DFT results

| Crystal | Space group | System | Method | Remark | Result |
|---|---|---|---|---|---|
| ZrHfO4 | Pc, #7 | Sr_{Hf}, μ_tot(q = +1) = 1 μB, μ_tot(q = 0) = 0 μB | DD-r2SCAN | the same atoms are lower as another defect; such barriers missed their lab check, and real ones can be far lower | classical electron capture barrier at charge +1 from the configuration coordinate diagram 2.41 eV |
| Mo | Im-3m, #229 | ordered alloy with tellurium at a site fraction x = 1/16 on the molybdenum sublattice, neutral Mo15Te supercell, space group Pm-3m, uniaxial tension along [100], transverse stresses relaxed | DFT-r2SCAN | - | Cauchy stress at 13.4% tensile strain 23.6 GPa; Cauchy stress at 15% tensile strain 23.3 GPa; Cauchy stress at 17.5% tensile strain 20.6 GPa |
| amorphous In-Ga-Zn oxide (In:Ga:Zn = 2:1:1) | - | In atom (bonded to 7 O; 3.69 Å from the defect) at an O vacancy holding one H (charge +1; as H on metal; the missing O was bonded to 1 In and 2 Ga; nearest metals Ga at 1.7 Å, Ga at 2.2 Å, In at 2.3 Å, In at 3.0 Å and Zn at 3.4 Å) | DFT-r2SCAN | such values missed their lab check, which had only other elements; a learned potential made the glass; the sign means little, as η is near 1 | nuclear quadrupole interaction constant C_Q(¹¹⁵In) -252 MHz; EFG asymmetry parameter η 0.92 |
| clean GaAs(001)-c(4×4)α | - | reaction H2O(g) → OH* + H* (dissociative adsorption; OH goes to the Ga atom and H to the As atom) at the two atoms of one dimer (bare Ga and bare As), the dimer is the middle one of its block, 1.28 nm² cell | RPBE//r2SCAN+rVV10 | not checked against measurements | adsorption energy prior to reaction, negative for binding -0.26 eV; reaction energy relative to the separated reactants 0.15 eV |
| W(110) (clean surface) | - | C atom (in C5H4; bonded to H and 2 C, and to 2 W of the surface; one of 2 alike) of the adsorbed product of the step C5H5* → C5H4* + H* (earlier: Cp is adsorbed alone), adsorption density 0.88 nm⁻² | PBEsol ΔSCF on r2SCAN+rVV10 geometries | its lab check passed, but had no case like this; the product may have lower forms | EB(C 1s) (EF = 0, calibrated to one experimental line) 284.92 eV |
| bare wurtzite ZnO(10-10) | - | ordered monolayer of the amine C12H27N (R-NH2 → RNH2*, R = dodecyl), 4.47 molecules per nm², 3 per cell | rev-vdW-DF2 | this kind of calculation missed its lab check | molecular layer thickness, taken as the vertical distance from the uncoated surface's top atom to the layer's top atom, H not counted 13.4 Å |
| gas-phase protolysis Co(acac)2 + (CH3)2NNH2 → Co(CH3N(CH3)NH)(acac) + Hacac | - | Hacac: acetylacetone (enol), acac: acetylacetonate | ωB97M-V//ωB97X-D3(BJ) | this method missed its lab check on transition metals' reaction enthalpies; a ground state's spin is unsure | reaction enthalpy ΔHr (298 K) 132.6 kJ/mol; ΔG_rxn (100 °C, 1 bar) 122.2 kJ/mol; ΔG_rxn (200 °C, 1 bar) 119.4 kJ/mol; ΔG_rxn (300 °C, 1 bar) 116.6 kJ/mol; ΔG_rxn (400 °C, 1 bar) 113.8 kJ/mol |
| cubic Mo3Si | Pm-3n, #223 | Ar_{i}, in a 1 bar argon atmosphere, barring compound formation | r2SCAN+rVV10 on rescaled r2SCAN geometries | not checked against measurements; the small cell strains the interstitial, raising its energy | log₁₀ ceq (dissolved Ar atoms per host atom, T = 100 °C) -193.4; log₁₀ ceq (dissolved Ar atoms per host atom, T = 400 °C) -110.4; log₁₀ ceq (dissolved Ar atoms per host atom, T = 800 °C) -71.9 |
| amorphous oxide of In and Ga in the atomic ratio 1:2 | - | O atom (neighbours Ga at 1.81 Å (which has 4 O), Ga at 1.85 Å (4 O), Ga at 1.91 Å (4 O)), melt-quench model no. 7, without defects, 1 eV smearing, energy calibration from the experimental ZnO peak position | r2SCAN with a full core hole | such values missed their lab check; a learned potential made the glass | X-ray absorption onset E_onset at the O K edge (0.25 Mb criterion) 533.04 eV; O K-edge XAS intensity-weighted average energy (IWAE, 528–548 eV) 539.04 eV; X-ray absorption peak energy Ep (O K edge, 1st of 3 peaks) 534.6 eV; energy of the 2nd of 3 maxima in the oxygen K-edge X-ray absorption spectrum 537.9 eV; E_peak (O K-edge absorption, peak 3 of 3) 546.7 eV |
| CH3OH(ads) → CH3(ads) + OH(ads) on Mo5Si3(110) with Si termination | - | - | rev-vdW-DF2 | a structure isn't fully relaxed | C-O bond length in the transition state (breaking bond) 2.30 Å; TS imaginary mode frequency with a frozen slab (absolute value) 222 cm-1; total net Bader charge of the adsorbed species in the TS geometry -0.46 e; ZPE(TS) − ZPE(reactant state) -0.17 eV |
| cubic rocksalt (B1) GaN with beryllium and hafnium substituting 16.7% and 16.7% of the cations, respectively | - | σ = 0, single SQS configuration, Ga32Be8Hf8N48 | DFT (LDA) | not checked against measurements | unit-cell edge length a 4.241 Å |
| amorphous HfO2 with 6.7 OH per nm² | - | band of the bend of OH bonded to two Hf (the highest in wavenumber of 5 such; one mode per cell) at the reacting site before the step O-H* + MoO2Cl2 → O-MoO2Cl* + HCl, 1.2 nm² cell | DFT-PBEsol | not checked against measurements; one small patch, and a learned potential made the glass | infrared band strength per cell for out-of-plane polarisation 11 km/mol |
| zinc-blende BN | - | H_{i}-V_{N}, charge +1, nearly C3v symmetry, local vibrational mode: the only one, mainly a stretch of B-H | DFT-r2SCAN | - | fraction of the mode's kinetic energy localized on the defect's H atom 0.93; kinetic energy distribution (KED) fraction for one boron atom 1.22 Å from the defect's hydrogen 0.06; tilt of the defect H atom's oscillation direction away from ⟨111⟩ 0 degrees |
| exit-channel complex of the gas-phase TaH2I3 + AlH3 → TaH3I2 + AlH2I ligand exchange | - | calculated as a singlet | PW6B95-D3(BJ)//ωB97X-D3(BJ) | not checked against measurements | enthalpy at 298 K with respect to the infinitely separated reactants -169.5 kJ/mol |
| H–Ge(111) (one Ge–H bond per surface Ge) | - | band of the antisymmetric N-C stretch of CH3 bonded to N (3 modes per cell) at the reacting site after the step Ge-H* + Hf(NMe2)4 → Ge-Hf(NMe2)3* + HNMe2, computational cell 1.2 nm² in area | rev-vdW-DF2 | the product may have lower forms | ⟨d⟩ of the stretching bonds 1.454 Å |
| (2×1) reconstruction of clean Si(001) | - | band of the bend of SiH bonded to C and two Cl (2 modes per cell) at the reacting site after the step SiH2Cl2(g) → SiHCl2* + H* (at the two atoms of one dimer (bare Si and bare C)), computational cell 2.4 nm² in area | r2SCAN+rVV10 | the product may have lower forms | proportion of the band due to the named motion 79 % |
| near-interface Ga_Hf in an a-HfO2/a-In3GaZn2O8 stack | - | 5.8 Å from interface 2 in a-HfO2, coordinated by 6 O | DFT-HSE06 | one site in one model; a metastable level; involves a charge at which the stack's own anions bond to each other; this method missed its lab check | Et − Ev (+1/0), a-In3GaZn2O8 1.71 eV; thermodynamic transition level (+1/0), energy below the conduction band minimum of amorphous In3GaZn2O8 0.55 eV; Et − Ev (+1/0), a-HfO2 1.62 eV; thermodynamic transition level (+1/0), energy below the conduction band minimum of amorphous HfO2 3.94 eV |
| sapphire (Al2O3) | - | Nb_{Al}, charge -1, spin 3/2, about C3 symmetry, nucleus: Nb with 6 O at 2.11 to 2.16 Å, part of the defect and with the most spin | r2SCAN on HSE06 geometries | transition-metal guests' couplings missed their lab check; the orbital term is left out, and may be large; in a test radical the isotropic part was over 25% off the all-electron value | dipolar ⁹³Nb hyperfine coupling T (A∥ = A_iso + 2T) 0.55 MHz |
| reaction ZrCl4* + SiI3* → ZrCl3* + SiClI3* on ZrSi2(021) with Si termination (axis convention c < a < b) | - | - | harmonic transition-state theory on rev-vdW-DF2 | this method missed its lab check on barriers; close to its periodic image, so may depend on the cell's size; only an estimate, as no saddle converged; further bonds break past the saddle | log10 of the site-normalized forward rate constant in s⁻¹ at unit coverages, 200 °C 0.6; log10 of the site-normalized forward rate constant in s⁻¹ at unit coverages, 300 °C 2.8; log10 of the site-normalized forward rate constant in s⁻¹ at unit coverages, 400 °C 4.4; log10 of the reverse rate constant in s⁻¹ at 300 °C, per site at unit coverages 9.6 |
| amorphous oxide of Ga and Zn in the atomic ratio 5:1 | - | Ga atom (bonded to 4 O; 3.67 Å from the defect) at an O vacancy (charge 0; the missing O was bonded to 3 Ga; nearest metals Ga at 1.6 Å, Ga at 1.7 Å, Ga at 2.3 Å, Ga at 3.2 Å and Ga at 3.3 Å) | DFT-r2SCAN | such values missed their lab check; a learned potential made the glass; includes a lasting rearrangement of the glass | ⁷¹Ga quadrupolar coupling constant C_Q -26.7 MHz; EFG asymmetry parameter η 0.36 |
| isolated Mn(ads) on biaxially strained Au(111) (ε = −3%, compressive) | - | - | DFT-PBEsol | not checked against measurements; the adatom is metastable, as it's lower once it enters or rearranges the surface | ΔE_hop, easy direction 0.064 eV |
| W(110)/monoclinic HfO2(010)/W(110) stack | - | W atom (bonded to 1 O at 2.31 Å and 8 W at 2.67 to 3.33 Å; 2.7 Å from the defect's centre; 0.3 Å outside the electrode's outer plane) at Si on Hf's site (2.8 Å into the monoclinic HfO2(010) from the electrode's outer plane) in a stack | PBEsol ΔSCF on r2SCAN geometries | atoms' shifts narrowly missed their lab check; one small model of the interface; includes a wider rearrangement of the stack; atoms move off their sites | W 4f7/2 core-electron binding energy (CEBE) from the Fermi level, with one-line calibration to experiment 31.27 eV; W 4f core-level shift relative to the mean binding energy inside the defect-free electrode 0.18 eV; W 4f core-level shift in the initial-state approximation, relative to the average for atoms inside the electrode in the absence of the defect 0.37 eV; screening term of ΔBE(W 4f) vs. avg. BE inside the electrode without the defect -0.19 eV |
| F_O defect in a-Ga-Zn-O (Ga/Zn = 1/1) | - | EF = EC, with ½F2 and ½O2 as reference states | HSE06 (relaxed in HSE06) | a learned potential made the glass; not checked against measurements; some of its traps are shallow in r2SCAN, and may ionise in a larger cell | formation energy standard deviation among defect sites, charge -1 0.36 eV |
| unmodified copper (100) | - | ordered monolayer of the carboxylic acid C8H8O2 (R-COOH → RCOO* + ½ H2, R = benzyl), 4.51 molecules/nm², 2 per cell | optB88-vdW on rev-vdW-DF2 geometries | not checked against measurements | energy change per molecule on reaction of the gas with the uncoated surface (negative if energy is released) -1.61 eV |